DFT results

Task: estimate the r²SCAN result for an H atom (neighbours Zn at 1.62 Å (which has 3 O), Zn at 1.71 Å (3 O); nearest O at 2.58 and 2.71 Å) at an O vacancy holding one H (charge 0; as H on metal; the missing O was bonded to 2 In and 2 Zn; nearest metals Zn at 1.9 Å, In at 2.0 Å, Zn at 2.0 Å, In at 2.5 Å and In at 3.5 Å) in amorphous phase of In-Ga-Zn-O with 2:1:3 cation stoichiometry (remark: not checked against measurements; a learned potential made the glass; it may ionize in a larger cell; this form is never the stable one in HSE06).
Answer: ¹H Fermi contact hyperfine coupling 70.1 MHz, ¹H hyperfine interaction along the principal axis of weakest coupling 68.7 MHz, second-strongest principal hyperfine coupling to the hydrogen-1 nucleus 69.4 MHz and principal value of A(¹H) with the largest magnitude 72.2 MHz

Q: What does r²SCAN give for an H atom (neighbours Ga at 1.60 Å (which has 3 O), Ga at 2.00 Å (3 O); nearest O at 2.62 and 2.83 Å) at an O vacancy holding one H (charge 0; as H on metal; the missing O was bonded to 3 Ga; nearest metals Ga at 1.6 Å, Ga at 2.1 Å, Ga at 2.1 Å, Zn at 3.4 Å and Ga at 3.5 Å) in amorphous Ga-Zn-O with Ga:Zn = 2:1 (remark: not checked against measurements; a learned potential made the glass; this form is never the stable one in HSE06)?
A: The ¹H Fermi contact hyperfine coupling is 75.8 MHz, the ¹H hyperfine interaction along the principal axis of weakest coupling is 65.4 MHz, the second-strongest principal hyperfine coupling to the hydrogen-1 nucleus is 67.1 MHz and the principal value of A(¹H) with the largest magnitude is 94.9 MHz.

Task: estimate the LAK on r2SCAN geometries result for an H atom (neighbours Zn at 1.78 Å (which has 4 O); nearest O at 2.09 and 2.16 Å) with the most spin in its sphere at interstitial H (charge 0; as H on metal; nearest metals Zn at 1.8 Å, Ga at 2.6 Å, Zn at 2.8 Å, In at 2.8 Å and In at 3.1 Å) in amorphous phase of In-Ga-Zn-O with 4:2:3 cation stoichiometry (remark: a learned potential made the glass; the structure isn't a minimum in HSE06; this form is never the stable one in HSE06).
Answer: ¹H Fermi contact hyperfine coupling 1002 MHz, ¹H hyperfine interaction along the principal axis of weakest coupling 999 MHz, second-strongest principal hyperfine coupling to the hydrogen-1 nucleus 1003 MHz and principal value of A(¹H) with the largest magnitude 1005 MHz

Task: estimate the LAK on r2SCAN geometries result for an H atom (neighbours Zn at 1.65 Å (which has 4 O), Zn at 2.11 Å (3 O), In at 2.25 Å (3 O); nearest O at 2.65 and 2.71 Å) at an O vacancy holding one H (charge 0; as H on metal; the missing O was bonded to 1 In and 3 Zn; nearest metals In at 1.6 Å, Zn at 2.2 Å, Zn at 2.3 Å, Zn at 3.0 Å and In at 3.2 Å) in InGaZnO₄ in the amorphous state (remark: not checked against measurements; a learned potential made the glass; it may ionize in a larger cell; this form is never the stable one in HSE06).
Answer: ¹H Fermi contact hyperfine coupling 141 MHz, ¹H hyperfine interaction along the principal axis of weakest coupling 133 MHz, second-strongest principal hyperfine coupling to the hydrogen-1 nucleus 133 MHz and principal value of A(¹H) with the largest magnitude 157 MHz